Relaxed structures from a DFT study of an extra O atom in amorphous Ru37Ta37N26

They can include metastable forms, forms that only their symmetry keeps from distorting, and reference structures, such as a clean host or a free molecule. Many lattices were held, and may come from another functional. Learned potentials proposed many of the starting structures, and made any amorphous part.

A cell of the glass with one added O atom (28 N, 1 O, 40 Ru and 40 Ta atoms), relaxed in r2SCAN:
109
Lattice="11.3928 -0.431 -0.1906 -0.4366 11.1697 0.1315 -0.1935 0.1338 11.4215" pbc="T T T"
Ru 6.871 1.894 0.003
Ru 9.569 2.563 0.005
N 9.238 4.622 0.119
Ru 1.561 7.855 0.079
Ta 2.642 2.252 0.289
N 9.824 10.427 0.352
Ta 10.639 8.398 0.573
Ru 4.161 8.744 0.618
N 1.194 9.827 0.855
Ta 11.208 1.01 0.967
N 7.353 9.37 0.984
Ru 6.178 4.497 1.541
Ru 0.474 3.844 1.608
Ru 5.663 10.729 1.614
Ru 2.991 10.962 1.65
Ru 4.986 2.037 1.711
N 10.047 6.766 1.737
Ru 3.452 4.157 1.827
Ru 8.113 7.519 1.762
Ru 5.623 6.915 2.048
Ta 8.24 1.564 2.121
Ta 9.187 4.764 2.111
Ru 2.995 6.845 2.208
Ta 8.906 10.053 2.255
Ta 0.562 6.282 2.369
N 10.848 9.307 2.691
Ta 1.49 9.072 2.811
N 10.194 0.72 2.891
Ru 2.021 1.907 2.875
N 7.569 -0.239 3.059
Ru 4.179 9.03 3.14
N 8.983 3.133 3.356
Ru 6.853 3.179 3.55
Ta 10.986 2.607 3.804
Ta 9.811 7.673 3.777
Ta 6.717 8.851 3.758
Ta 5.765 0.594 3.937
Ta 4.69 5.499 3.932
Ru 7.433 6.043 3.917
Ta 0.515 0.202 3.999
Ru 1.947 4.413 3.965
Ru 4.161 2.766 4.08
N 0.46 7.638 4.21
N 8.773 9.409 4.46
Ru 2.827 11.078 4.494
Ru 11.026 5.353 4.579
Ta 8.903 0.281 4.861
Ta 2.182 6.8 5.048
Ta 8.637 4.188 5.227
N 10.92 0.942 5.403
Ta 4.302 8.796 5.498
N 10.708 3.648 5.615
N 4.264 6.636 5.647
Ru 0.945 9.267 5.637
Ru 5.967 4.01 5.725
N 1.763 0.098 5.788
Ta 2.095 2.267 5.766
N 6.396 8.569 5.849
Ru 7.359 1.976 6.267
Ru 3.536 4.24 6.262
Ta 6.514 6.451 6.347
Ru 6.075 10.603 6.285
Ru 4.599 1.577 6.425
Ru 9.234 6.52 6.366
Ta 8.396 8.863 6.479
N 10.581 8.6 6.619
Ta 10.002 2.25 6.998
Ta 0.884 4.978 7.043
N 1.657 6.881 7.039
Ta 2.887 10.634 7.237
Ta -0.42 11.051 7.287
Ru 8.761 0.128 7.448
N 3.841 8.752 7.553
Ta 3.682 6.656 7.66
Ru 7.829 4.54 7.767
N 1.599 3.107 7.876
O 1.738 0.321 8.297
Ta 5.603 3.41 8.277
Ru 5.965 8.644 8.255
Ru 10.285 4.771 8.509
Ta 6.112 0.436 8.556
Ta 3.185 1.839 8.652
Ta -0.437 8.39 8.75
Ta 8.186 6.846 8.935
N 10.074 2.637 8.976
Ru 3.078 4.369 8.983
Ru 7.964 2.204 9.059
N 10.662 9.943 9.114
Ru 5.554 5.914 9.156
Ru 1.574 6.722 9.203
Ru 8.601 9.316 9.164
N 3.537 10.888 9.277
N 1.466 8.793 9.496
Ta 3.554 8.792 9.615
Ta 10.359 0.609 9.657
Ta 0.654 3.585 9.745
N 6.618 10.03 9.677
N 9.688 7.616 10.285
Ta 1.489 10.741 10.462
N 7.017 6.55 10.566
N 0.851 1.494 10.695
Ta 7.265 4.49 10.695
Ru 4.412 0.936 10.791
Ta 10.626 5.743 10.791
Ru 4.697 3.629 10.867
Ta 6.269 8.391 10.949
Ta 8.066 -0.056 10.993
Ta 3.971 6.194 11.237
Ru 1.712 5.24 11.35

A cell of the glass with one added O atom (28 N, 1 O, 40 Ru and 40 Ta atoms), relaxed in r2SCAN:
109
Lattice="11.2537 -0.0185 0.0531 -0.0198 11.4927 -0.0211 0.05 -0.0218 11.5057" pbc="T T T"
Ta 4.541 1.566 0.045
Ru 5.894 3.716 0.051
Ta 2.109 6.813 0.143
Ru 10.355 1.561 0.23
N 0.237 5.959 0.379
Ru 8.758 10.777 0.458
Ru 7.591 1.572 0.614
Ta 0.575 3.934 0.704
Ta 9.416 6.052 0.808
Ru 4.118 5.534 0.979
Ru 2.124 1.945 1.214
Ru 10.462 8.676 1.191
Ru 2.041 9.038 1.185
Ta 7.691 8.384 1.314
Ta 4.681 8.136 1.485
Ru 4.094 10.713 1.491
N 5.771 0.639 1.578
Ru 9.198 3.558 1.617
Ta 0.667 11.454 1.857
Ru 4.296 3.124 2.121
Ru 6.753 4.958 2.259
Ru 0.509 6.661 2.311
Ru 6.826 10.669 2.344
N 8.046 6.599 2.411
Ru 9.154 0.906 2.61
Ru 2.173 4.466 2.811
Ta 6.667 2.392 2.866
Ru 11.209 2.423 2.947
Ru 9.259 9.947 2.997
Ru 3 7.085 3.106
Ru 4.849 0.665 3.522
Ta 0.623 8.926 3.523
Ta 2.365 1.876 3.745
Ru 4.88 9.355 3.718
Ru 2.514 10.471 3.671
Ta 9.453 6.965 3.831
Ta 6.402 7.126 3.774
Ru 10.947 4.817 3.905
Ta 4.574 4.866 3.917
Ru 8.886 3.3 4.138
Ru 11.271 -0.02 4.475
Ru 7.392 9.411 4.668
N 7.115 2.389 4.945
Ta 8.297 0.643 5.057
N 3.713 0.896 5.188
Ta 1.914 4.56 5.274
N 5.538 6.101 5.34
Ru 9.974 9.184 5.291
Ru 0.726 7.096 5.386
Ta 3.197 8.201 5.41
Ta 7.151 4.638 5.49
Ta 10.79 2.361 5.682
O 1.612 2.553 5.745
N 3.866 3.916 5.72
Ta 5.204 2.404 5.774
Ta 4.976 10.791 5.995
N 2.631 6.333 6.083
Ru 8.253 7.171 6.117
N 6.937 10.973 6.066
Ru 1.129 9.705 6.187
Ta 2.042 0.535 6.287
Ta 10.32 5.303 6.35
Ru 5.651 8.01 6.294
N 9.18 1.549 6.668
Ru 10.134 11.281 6.906
N 8.357 5.323 7.079
Ta 4.488 5.434 7.074
N 6.254 3.691 7.18
Ta 8.03 9.693 7.235
N 5.098 1.054 7.382
N 10.653 3.548 7.497
Ta 8.53 3.25 7.614
Ta 10.557 8.181 7.703
Ta 1.757 6.771 7.916
Ru 3.586 9.152 7.927
N 2.106 0.84 8.227
N 8.405 7.869 8.194
N 10.896 6.183 8.284
N 2.947 5.185 8.456
N 9.945 10.077 8.622
Ta 0.782 10.708 8.645
Ta 5.791 2.319 8.831
Ta 5.929 8.234 8.796
Ta 3.948 -0.01 8.916
Ru 6.112 5.012 9.044
N 7.85 1.907 9.07
Ta 8.495 6.051 9.069
N 7.272 9.876 9.245
Ta 10.949 4.379 9.319
Ta 9.208 0.374 9.523
N 3.812 2.283 9.625
Ru 3.857 6.788 9.595
N 11.072 0.971 9.788
Ru 1.693 8.741 9.86
N 5.631 0.55 10.049
Ta 1.754 1.749 10.016
N 1.425 3.78 10.214
Ta 3.507 4.235 10.188
Ru 10.999 6.917 10.203
Ta 9.065 8.843 10.172
Ta 8.244 3.458 10.498
Ru 4.066 9.182 10.682
Ta 6.409 10.458 10.94
N 10.165 3.573 11.149
N 8.173 7.143 11.094
Ru 2.466 11.101 11.14
Ta 6.278 6.272 11.157
Ru 11.223 10.449 11.197
N 5.999 8.387 11.282

A cell of the glass after its guest was taken out (28 N, 40 Ru and 40 Ta atoms), relaxed in r2SCAN:
108
Lattice="11.2537 -0.0185 0.0531 -0.0198 11.4927 -0.0211 0.05 -0.0218 11.5057" pbc="T T T"
Ta 4.54 1.557 0.026
Ru 5.902 3.721 0.041
Ru 10.336 1.56 0.227
Ta 2.109 6.814 0.152
N 0.235 5.955 0.379
Ru 8.75 10.784 0.454
Ru 7.569 1.576 0.645
Ta 0.558 3.926 0.718
Ta 9.42 6.054 0.824
Ru 4.142 5.55 0.986
Ru 2.119 1.946 1.2
Ru 10.461 8.683 1.198
Ru 2.055 9.053 1.195
Ta 7.683 8.396 1.33
Ta 4.677 8.156 1.477
Ru 4.113 10.745 1.475
N 5.744 0.693 1.643
Ru 9.227 3.557 1.64
Ta 0.653 11.465 1.846
Ru 4.305 3.109 2.087
Ru 6.768 4.934 2.264
Ru 0.515 6.686 2.305
N 8.031 6.601 2.417
Ru 6.835 10.712 2.354
Ru 9.16 0.913 2.613
Ru 2.181 4.469 2.761
Ta 6.686 2.403 2.928
Ru 11.233 2.429 3.023
Ru 9.265 9.944 2.999
Ru 3.013 7.086 3.101
Ta 0.635 8.946 3.522
Ru 4.865 0.682 3.575
Ta 2.349 1.863 3.738
Ru 4.887 9.363 3.702
Ru 2.53 10.489 3.68
Ta 9.434 7 3.836
Ta 6.374 7.098 3.774
Ta 4.567 4.825 3.896
Ru 10.905 4.848 3.865
Ru 8.903 3.29 4.165
Ru 11.25 11.462 4.434
Ru 7.384 9.399 4.657
N 7.132 2.385 5.006
Ta 8.322 0.643 5.082
N 3.642 0.876 5.206
Ta 1.893 4.578 5.188
N 5.497 6.064 5.341
Ru 9.978 9.198 5.303
Ru 0.726 7.097 5.365
Ta 3.209 8.186 5.418
Ta 7.126 4.618 5.499
Ta 10.908 2.389 5.716
N 3.761 3.822 5.687
Ta 5.171 2.372 5.774
Ta 4.975 10.783 5.999
N 2.629 6.32 6.077
Ru 8.257 7.166 6.118
N 6.942 10.966 6.053
Ru 1.157 9.703 6.198
Ta 1.951 0.565 6.275
Ta 10.336 5.315 6.339
Ru 5.657 7.99 6.29
N 9.253 1.552 6.645
Ru 10.172 11.286 6.91
N 8.362 5.31 7.07
Ta 4.458 5.356 7.055
N 6.187 3.71 7.186
Ta 8.033 9.682 7.219
N 5.096 1.034 7.377
N 10.67 3.563 7.506
Ta 8.566 3.243 7.59
Ta 10.566 8.187 7.709
Ta 1.774 6.777 7.907
Ru 3.599 9.126 7.933
N 2.124 0.844 8.216
N 8.409 7.864 8.202
N 10.914 6.192 8.282
N 2.944 5.177 8.463
N 9.948 10.081 8.623
Ta 0.789 10.716 8.654
Ta 5.778 2.323 8.82
Ta 5.939 8.228 8.791
Ta 3.949 -0.021 8.913
N 7.858 1.911 9.042
Ru 6.106 5.02 9.036
Ta 8.485 6.039 9.055
N 7.272 9.875 9.23
Ta 10.948 4.391 9.337
Ta 9.21 0.376 9.521
N 3.813 2.291 9.613
Ru 3.861 6.78 9.601
N 11.07 0.987 9.782
Ru 1.695 8.738 9.863
N 5.635 0.553 10.038
Ta 1.753 1.756 10.001
N 1.42 3.785 10.228
Ta 3.506 4.238 10.206
Ru 11.003 6.918 10.205
Ta 9.055 8.837 10.169
Ta 8.236 3.44 10.486
Ru 4.071 9.19 10.673
Ta 6.417 10.459 10.925
N 8.18 7.143 11.11
Ru 2.458 11.101 11.132
N 10.147 3.576 11.15
Ta 6.283 6.281 11.159
Ru 11.215 10.442 11.197
N 6.004 8.397 11.281

A cell of the glass with one added O atom (28 N, 1 O, 40 Ru and 40 Ta atoms), relaxed in r2SCAN:
109
Lattice="11.3825 -0.1614 0.2602 -0.1592 11.4603 0.1303 0.2565 0.1327 11.1428" pbc="T T T"
N 0.488 8.084 0.239
Ta 0.051 6.073 0.334
Ru 5.091 3.835 0.457
Ru 9.766 8.161 0.604
Ta 7.663 9.763 0.582
Ru 7.624 6.769 0.665
Ru 2.208 11.274 0.708
N 4.569 5.892 1.012
Ta 2.292 8.71 1.138
Ru 8.894 4.735 1.349
Ta 4.477 1.538 1.535
Ta 10.865 10.712 1.508
Ta 1.371 2.104 1.652
N 5.968 9.989 1.813
N 8.798 11.306 1.784
Ta 2.716 5.363 1.933
Ta 9.603 1.924 2.19
Ru 6.933 2.969 2.19
Ta 7.054 0.351 2.328
Ru 11.262 3.951 2.313
Ru 4.225 7.592 2.303
Ru -0.009 8.137 2.326
N 2.844 0.443 2.427
Ta 6.133 5.546 2.388
Ru 8.947 6.945 2.994
Ru 6.724 8.377 2.968
Ru 9.114 9.631 3.048
Ta 4.276 10.296 3.03
Ru 4.287 3.468 3.123
Ru 1.379 10.401 3.093
Ru 0.077 6.014 3.664
Ru 8.762 4.323 3.752
Ru 10.841 0.497 3.89
Ru 1.687 3.608 3.936
N 2.138 5.7 3.904
Ta 2.39 8.015 4.064
Ta 2.867 1.274 4.248
Ru 5.463 1.299 4.309
Ru 8.148 1.655 4.304
Ru 4.173 5.855 4.526
N 0.836 1.827 4.644
Ru 6.852 10.559 4.705
Ta 6.347 3.697 4.788
Ru 6.989 6.172 4.888
N 3.726 9.467 4.878
Ta 10.937 8.81 5.004
Ta 10.51 2.911 5.129
Ta 5.304 8.123 5.142
Ru 8.256 8.423 5.154
Ru 3.814 3.265 5.807
Ta 9.766 5.969 5.795
N 9.085 4.095 5.895
N 1.22 8.327 5.86
Ta 9.032 11.079 5.887
N 2.747 0.291 6.032
Ta 1.891 5.229 5.989
Ta 4.524 10.858 6.192
N 10.833 10.362 6.53
Ta 1.411 2.056 6.66
Ru 2.818 7.267 6.706
Ta 1.358 10.237 6.703
Ta 6.759 1.483 6.832
N 5.676 3.429 6.836
N 11.426 5.431 7.003
Ru 7.495 4.398 7.112
Ta 4.862 5.491 7.13
N 8.685 0.924 7.19
N 11.028 2.762 7.248
Ru 6.769 9.578 7.177
Ta 7.427 7.064 7.383
Ta 0.141 7.525 7.528
Ru 9.511 8.947 7.566
O 3.4 9.624 7.636
Ru 3.644 1.301 7.74
N 9.449 6.848 7.744
N 1.648 0.688 8.165
Ru 2.771 3.756 8.277
Ta 9.525 2.258 8.542
N 7.54 2.842 8.532
Ta 0.352 4.443 8.459
N 3.702 6.794 8.46
Ta 4.968 8.489 8.599
N 1.029 9.244 8.563
Ru 5.615 0.077 8.755
Ta 5.495 3.085 8.923
Ta 8.127 11.03 8.946
N 10.399 0.414 9.173
N 0.226 6.445 9.337
Ta 2.58 10.659 9.311
N 9.662 4.201 9.413
Ru 6.63 5.799 9.509
Ta 2.068 7.556 9.557
Ru 7.854 8.397 9.657
Ta 9.47 6.279 9.764
Ta 10.687 9.899 9.783
Ta 0.746 1.427 9.961
Ta 4.043 5.433 10.001
Ru 3.571 2.094 10.349
N 3.465 8.881 10.314
N 6.682 11.028 10.43
Ta 7.878 3.73 10.598
N 0.896 10.874 10.635
Ru 9.429 0.831 10.913
Ru 6.498 1.482 10.924
Ru 10.726 3.344 11.005
Ru 1.889 3.96 10.98
N 2.364 6.039 11.073
Ru 5.61 7.641 11.068
Ta 4.978 10.133 11.182
